Computed values

- monoclinic Al₇Cu₆Co (No. 10), biaxial ε∥ = +1.5%, (001) plane: DFT-LDA (remark: doubtful: the k-mesh, or the interpolation on it, may be too coarse) electronic density of states near the Fermi level (within about 0.4 eV) 0.275 states/eV per atom
- monoclinic Al₂PtSr (No. 11), at the lattice parameters of SrFeAl₂: r²SCAN+rVV10 electronic density of states near the Fermi level (within about 0.4 eV) 0.443 states/eV per atom
- MnCo3Ga2 (P-3m1), at 6 GPa: OFR2 electronic density of states near the Fermi level (within about 0.4 eV) 0.596 states/eV per atom, spin polarization near the Fermi level 36.94 %, max. atomic spin moment ms 2.914 μB
- monoclinic Ni₄Ru₂WNbSi₁₀ (No. 5), under 1.5 GPa: GGA-PBEsol electronic density of states near the Fermi level (within about 0.4 eV) 0.288 states/eV per atom
- Pd2AuTe6 (P-31m), P-31m order with 33% unlike pairs: HSE06 hybrid DFT electronic density of states near the Fermi level (within about 0.4 eV) 0.450 states/eV per atom
- LaNi7O12 (Im-3), on the lattice of LuNi7O12: GGA-PBEsol electronic density of states near the Fermi level (within about 0.4 eV) 0.668 states/eV per atom, spin polarization near the Fermi level -19.69 %, max. atomic spin moment ms 0.467 μB
- tetragonal Mo₃NbTa₂ (No. 139): GGA-PBEsol electronic density of states near the Fermi level (within about 0.4 eV) 0.731 states/eV per atom
- orthorhombic Fe₄O₅ (No. 63): HSE06 hybrid DFT (remark: not the ground state) electronic density of states near the Fermi level (within about 0.4 eV) 0.120 states/eV per atom, spin polarization near the Fermi level -100 %
- Rh10SnGe5 (Pm), +1.5% biaxial strain in the (001) plane: HSE06 hybrid DFT electronic density of states near the Fermi level (within about 0.4 eV) 0.381 states/eV per atom
- orthorhombic Zn₁₀AuNi (No. 44): vdW-DF3-opt1 electronic density of states near the Fermi level (within about 0.4 eV) 0.240 states/eV per atom
- Ca3Ta2O3Te4 (P63): vdW-DF-cx (remark: doubtful: the average over energy may be far from the value at the Fermi level itself, and can even change the other way) electronic density of states near the Fermi level (within about 0.4 eV) 0.320 states/eV per atom
- orthorhombic dichromium boride, +1.5% uniaxial strain parallel to [100]: HSE06 hybrid DFT electronic density of states near the Fermi level (within about 0.4 eV) 0.476 states/eV per atom, strain energy per atom 3.241 meV atom⁻¹, uniaxial stress σ (positive in tension) 7.271 GPa